DFT results

Compound, Space group, Method, Intrinsic carrier density at 900 K [per cm³]
orthorhombic CdZnSe₂, Pmn2₁, r2SCAN + SOC, 6.6e+15
ReO3-type WO₃, -, HSE06 + SOC, 2.6e+16